Computed values

With DFT-PBE, we obtain for trigonal Pb₃SiSe (space group P3m1, #156) (remark: without LO-TO splitting) a highest zone-center phonon frequency of 207 cm⁻¹.

Calculations on cubic K₆NBr₃ (space group Fm-3m, #225) with DFT-PBEsol (remark: without LO-TO splitting) yield a highest zone-center phonon frequency of 316 cm⁻¹.

With SevenNet-0+D3(BJ) (machine-learned potential), we obtain for SiCO4 (space group P63mc) (remark: without LO-TO splitting) a highest zone-center phonon frequency of 1312 cm⁻¹.

With rVV10, we obtain for trigonal GeBi₂Ga₂Te₇ (space group P-3m1, #164) (remark: without LO-TO splitting) a highest zone-center phonon frequency of 155 cm⁻¹.

Calculations on monoclinic SnGe₃Si₂N₈ (space group C2, #5) with PET-MAD-S 1.6 (machine-learned potential) (remark: without LO-TO splitting) yield a highest zone-center phonon frequency of 937 cm⁻¹.

Calculations on monoclinic Ti₃AlN₄ (space group C2/m, #12) with MACE-MPA-0 (machine-learned potential) (remark: without LO-TO splitting) yield a highest zone-center phonon frequency of 646 cm⁻¹.

Calculations on hexagonal Sc₂Mn₂N₃Cl₃ (space group P-6m2, #187) with PET-OMat-S (machine-learned potential) (remark: without LO-TO splitting) yield a highest zone-center phonon frequency of 567 cm⁻¹.

With MACE-MPA-0 (machine-learned potential), we obtain for monoclinic ZnGeSi₂O₇ (space group C2, #5) (cell parameters taken from ZnSnSi₂O₇) (remark: without LO-TO splitting) a highest zone-center phonon frequency of 1019 cm⁻¹.

With DFT-PBE, we obtain for rhombohedral TlLuTe₂ (space group R-3m, #166) (cell parameters taken from TlSbTe₂) (remark: without LO-TO splitting) a highest zone-center phonon frequency of 125 cm⁻¹.

With SevenNet-l3i5 (machine-learned potential), we obtain for monoclinic SiGeAs₂O (space group P2₁, #4) (remark: doubtful: it relaxed to a cell whose proportions differ from the given one's by over 8%; without LO-TO splitting) a highest zone-center phonon frequency of 799 cm⁻¹.

Calculations on tetragonal WHfCN (space group P4/mmm, #123) with SevenNet-l3i5 (machine-learned potential) (remark: without LO-TO splitting) yield a highest zone-center phonon frequency of 512 cm⁻¹.

With DFT-r2SCAN, we obtain for rhombohedral magnesium germanium nitride (space group R3m, #160) (remark: without LO-TO splitting) a highest zone-center phonon frequency of 841 cm⁻¹.